monoclinic Li4TeSeS4 (C2/m, no. 12) by DFT-HSE06 → mean distance between the Li site and its first-shell neighbors 3.081 Å